Calculated properties

gaseous RuOI (name: iodooxoruthenium) was studied in G0W0@ωB97X-D3(BJ)//ωB97X-D3(BJ) (remark: not checked against measurements; a ground state's spin is unsure), where its BE of occupied level 19 (levels counted from the highest, degeneracies grouped) equals 29.3 eV.
A Zn atom (bonded to 4 O at 1.92 to 2.10 Å) (the higher in coupling of 2 such) in amorphous Ga-Zn oxide (Ga:Zn = 1:2) (defect-free, quenched sample 6) was studied in HSE06 on r2SCAN geometries (remark: such values missed their lab check; a learned potential made the glass), where its C_Q (e²qQ/h) of ⁶⁷Zn equals 19.1 MHz.
the gas-phase abstraction Ru(MeCp)2 + CH3 → Ru(cyclo[C(CH2)CHCHCHCH])(MeCp) + CH4 was studied in transition-state theory with Eckart tunneling on r2SCAN-D4//ωB97X-D3(BJ) (remark: not checked against measurements), where its log10(k_∞/cm³ molecule⁻¹ s⁻¹) at 100 °C equals -15.4, its log10(k_∞/cm³ molecule⁻¹ s⁻¹) at 200 °C equals -14.9, its log10(k_∞/cm³ molecule⁻¹ s⁻¹) at 300 °C equals -14.6 and its log10(k_∞/cm³ molecule⁻¹ s⁻¹) at 400 °C equals -14.3.
the aqueous cleavage of the Ge-Ge bond of Ge(OGeH3)3-GeH3 (a cluster model of germanium under its native oxide) by HF2⁻ (3 further explicit waters, etchant at 1 mol/L, associative path) was studied in r2SCAN-D4/SMD//B3LYP-D4 (remark: this method missed its lab check), where its Gibbs free energy of the reactant complex relative to the separated reactants at 25 °C equals 15.2 kJ/mol, its activation free energy from the separated reactants to the first transition state (Ge–F bond formation) at 25 °C equals 53.6 kJ/mol, its Gibbs free energy of the first intermediate (adduct) relative to the separated reactants at 25 °C equals 24.9 kJ/mol, its relative free energy of the bond-cleaved second intermediate bearing a new group on its center (25 °C, sum of isolated reactants set to zero) equals 126.0 kJ/mol, its free energy of the third activated complex (H transfer) relative to the sum of the individual reactant free energies at 25 °C equals 120.8 kJ/mol and its Gibbs free energy change from the separated reactants to the product complex at 25 °C equals -10.9 kJ/mol.
Sn(N(CH3)2)4(g) + HCOOH(g) → Sn(N(CH3)2)3(HCOO)(g) + HN(CH3)2(g) was studied in collision theory for hard spheres 5 Å across (remark: not checked against measurements; no saddle was found, and the real rate may be far lower), where its log10 of an upper bound on the high-pressure-limit rate coefficient in cm³ molecule⁻¹ s⁻¹ at 100 °C equals -9.5, its log10 of an upper bound on the high-pressure-limit rate coefficient in cm³ molecule⁻¹ s⁻¹ at 200 °C equals -9.4, its log10 of an upper bound on the high-pressure-limit rate coefficient in cm³ molecule⁻¹ s⁻¹ at 300 °C equals -9.4 and its log10 of an upper bound on the high-pressure-limit rate coefficient in cm³ molecule⁻¹ s⁻¹ at 400 °C equals -9.3.
An O atom (bonded to 2 Ga and 1 Zn; 3.26 Å from the defect) at an O vacancy holding one H (charge -1; as H on metal; the missing O was bonded to 2 Ga and 1 Zn; nearest metals Ga at 1.8 Å, Ga at 1.9 Å, Ga at 3.1 Å, Ga at 3.1 Å and Zn at 3.3 Å) in gallium zinc oxide (amorphous, 2 Ga per 1 Zn) was studied in LAK on r2SCAN geometries (remark: such values missed their lab check; a learned potential made the glass; metals trap two of the electrons), where its ¹⁷O quadrupolar coupling constant C_Q equals 5.01 MHz.
Within DD-r2SCAN, H in an interstitial position complexed with a vacancy on the Hf sublattice in monoclinic HfO2 [P21/c, #14] (total magnetic moment 1 μB for q = 0 and 0 μB for q = -1) (remark: the host also self-traps holes; from an extrapolated curve; such barriers missed their lab check, and real ones can be far lower) is found to have a classical barrier to hole trapping by the defect in charge state -1, from configuration-coordinate curves of 0.10 eV.
A C atom (bonded to 3 H and In; C-In 2.24 Å; one of 2 alike) of intact adsorbed InMe3 on bare GaN(10-10) (coverage 1.01 per nm²) was studied in PBEsol ΔSCF on r2SCAN+rVV10 geometries (remark: not checked against measurements; at best metastable, as a reacted form is lower), where its C 1s core-electron binding energy shift (ΔCEBE) from C attached to 3 H and one In in gaseous Me3In equals -1.22 eV.
A Hf-for-Si substitution complexed with a Hf-for-Si substitution in β-Si3N4 (charge -2, atom: N with 1 Si at 1.63 Å and 2 Hf at 1.99 to 2.00 Å, 2.0 Å from the defect) was studied in r2SCAN, where its N Bader charge q (ground state) equals -1.92 e and its change in N Bader charge relative to the perfect crystal equals 0.39 e.
the gas-phase addition Mo((CH3)3CN)2(N(CH3)2)2 + SiH4 → MoH(SiH3NC(CH3)3)((CH3)3CN)(N(CH3)2)2 was studied in PW6B95-D3(BJ)//ωB97X-D3(BJ) (remark: not checked against measurements), where its molar reaction enthalpy Δ_rH at T = 298 K equals -7.3 kJ/mol.
Within HSE06, V_O+H near the interface of the HfO2/SiO2/Si(001) stack (model 2) (0.8 Å into amorphous SiO2 from interface 1, the upper Si(001) face against SiO2) (remark: one site in one model; the passivant doesn't stay bonded at the defect) is found to have a total spin magnetic moment (q = 0) of 1 Bohr magnetons, a H–Si bond length, the shortest bond of the H atom, in charge state 0 of 1.486 Å, a Q(H) from IAO analysis, charge state 0 of -0.15 e and a Hirshfeld spin population of the most spin-polarized atom, Si, charge state 0 of 0.57 Bohr magnetons.
Within PW6B95-D3(BJ)//ωB97X-D3(BJ), the gas-phase oxidative addition Rh(hfac)(CO)2 + CH3OH → RhH(CH3O)(hfac)(CO)2 (hfac: hexafluoroacetylacetonate) (remark: the same calculation in ωB97M-V missed its lab check on transition metals' reaction enthalpies; a species has a lower, rearranged form) is found to have a molar reaction enthalpy Δ_rH at T = 298 K of 111.1 kJ/mol.
Within PBEsol, Ni in an interstitial position in 3C-SiC [F-43m, #216] (q = +1, 1 unpaired spin) (remark: sensitive to a small gap between the defect's levels) is found to have a Ni self-force constant along the softest principal axis of 10.1 eV/Å², a middle eigenvalue of the on-site force-constant matrix of Ni of 14.6 eV/Å² and an on-site spring constant k_max of nickel in the direction of greatest stiffness of 16.5 eV/Å².
Within HISS, a C dangling bond (backed by three Si) with added NH2 near the interface of Al2O3 on 4H-SiC(0001) (1.1 Å inside 4H-SiC from interface 2, Al2O3/4H-SiC on the (000-1) C face) (remark: one site in one model; the site was built around H, so may be tight; a lower structure may be missing; the passivant also bonds to other atoms; its depth differs with its charge; not checked against measurements) is found to have a passivation reaction energy (negative if exothermic) exchanging atoms with N2 molecules and H2 molecules (Fermi level at mid-gap of 4H-SiC) of -0.73 eV and a ΔE_pass for NH3 → 1/2 H2 passivation (exothermic < 0), E_F at midgap of 4H-SiC of 0.50 eV.
Within HSE06 on r2SCAN geometries, an O atom (bonded to 1 In and 3 Ga; 2.88 Å from the defect) at an O vacancy (charge 0; the missing O was bonded to 2 In and 1 Ga; nearest metals In at 1.6 Å, Ga at 1.8 Å, In at 2.7 Å, Ga at 3.0 Å and Ga at 3.3 Å) in indium gallium oxide (amorphous, 1 In per 2 Ga) (remark: such values missed their lab check; a learned potential made the glass) is found to have a ¹⁷O quadrupolar coupling constant C_Q of 2.46 MHz.
Within r2SCAN+rVV10, wurtzite AlN with Ca on 16.7% of the cation sites and Si on 16.7% of the cation sites ((0001) film at -2% biaxial strain, one quasi-random Al32Ca8Si8N48 cell, lowest unconstrained path found for polarization reversal in 48 formula units) is found to have a transition-state volume per cation of 22.13 Å3, a ratio of lattice constants c/a at the transition state of 1.688 and a calculated E_g (at the transition state) of 2.7 eV.
An O atom (bonded to 3 Ga; 3.63 Å from the defect) at an O vacancy with one H 2.3 Å away (charge -1; as H on metal; the missing O was bonded to 3 Ga; the metals nearest to the vacant site are Ga at 1.0 Å, Ga at 1.7 Å, Ga at 3.0 Å, Ga at 3.5 Å and Ga at 3.6 Å) in Ga2O3 in the amorphous state was studied in r2SCAN (remark: such values missed their lab check; a learned potential made the glass; metals trap two of the electrons; includes a lasting rearrangement of the glass), where its ¹⁷O quadrupolar coupling constant C_Q equals 6.04 MHz and its EFG asymmetry parameter η equals 0.39.
Within rev-vdW-DF2, SiH3N(CH3)2(ad) → SiH2N(CH3)2(ad) + H(ad) on Co/Si-terminated CoSi(100) precovered with 20.5 × 10¹⁴ Co atoms/cm² (slab area 1.17 × 10⁻¹⁴ cm² per cell) (remark: a reactant or product has no intact minimum) is found to have a breaking Si-H bond distance at the TS of 1.97 Å, a ν‡ (magnitude of the imaginary frequency, fixed slab) of 365 cm^-1 and a total net Bader charge of the adsorbed species in the TS geometry of 0.01 e.
Within G0W0@ωB97X-D3(BJ)//ωB97X-D3(BJ), gaseous GaH2(OH) (name: dihydrido(hydroxo)gallium) is found to have a BE of occupied level 1 (levels counted from the highest, degeneracies grouped) of 11.4 eV.
Within r2SCAN molecular dynamics, one impact of a neutral 5 eV H atom on clean MgO(100) surface (incident along the normal, on a line that passes 1.09 Å from O at the top and 1.11 Å from Mg at the top, slab at 0 K) (remark: the total energy wasn't well conserved; one trajectory, not a mean) is found to have a final kinetic energy E_k of the atoms left behind after a 222 fs simulation of 2.13 eV, a ΔPE at the last time step (222 fs) of 2.55 eV and an accumulated damping loss E_damp to the surrounding solid at the last time step (t = 222 fs) of 0.89 eV.
Within PBEsol on r2SCAN+rVV10 geometries, a free-standing (011) film of 12 cation layers cut from polar orthorhombic (Pca21) ZrO2 (polar axis c, bare) (remark: not checked against measurements; includes the effect of the field from its faces' net charge; it may have no barrier to the lower form; only metastable) is found to have a surface excess energy per unit area relative to the parent crystal, averaged over both sides of 1.792 J/m² and an energy above the bulk monoclinic (P21/c) polymorph of 405.0 meV per cation.
Within RPBE//r2SCAN+rVV10, the reaction Al* + F* + Htfac(g) → Al(tfac)* + HF(g) (tfac = trifluoroacetylacetonate) at a top Al atom (originally bonded to 6 F) on α-AlF3(01-12) at its sixfold-coordinated site (periodic surface cell, 1.92 nm² in area) (remark: not checked against measurements) is found to have a reaction energy of the ligand uptake step of 0.13 eV.
The etch step *TiI + *I → TiI2(g) (the Ti is an adatom, and takes I from the terrace) on Ti(0001) with 3.4×10¹⁴ I/cm² on its terrace (periodic surface cell, 1.19 nm² in area) was studied in r2SCAN+rVV10 (remark: not checked against measurements; r2SCAN+rVV10's magnetism here may be an artefact; the open-shell product is less sure; the saddle may be that of another motion), where its largest cumulative energy rise from any state to a later one on the reaction and desorption pathway equals 5.00 eV.
Within RPBE//rev-vdW-DF2, Hf(HCl)(NH2)CpCl adsorbed on Hf/N-terminated HfN(100) (remark: the same calculation in rev-vdW-DF2 missed its lab check; some starts fell apart, so it may be short-lived) is found to have a formation energy (reference states: Hf(s), CH4(g), HCl(g), NH3(g), H2(g)) of 3.53 eV.